Calculated properties

1. fluorinated monoclinic HfO2(001), with 7.6 bridging F per nm², surface F atom (bonded to 2 Hf, and to Zr of the adsorbate; 0.1 Å above the adsorbate-free surface's top heavy atom) beside intact adsorbed ZrCl4, coverage 0.95 per nm²: r²SCAN+rVV10 (remark: one of several forms of this termination; the surface is metastable, as it has a lower form) shortest F–Hf bond length 2.17 Å, length of the longest fluorine–hafnium bond 2.20 Å, length of the F-Zr bond to the adsorbed species 2.51 Å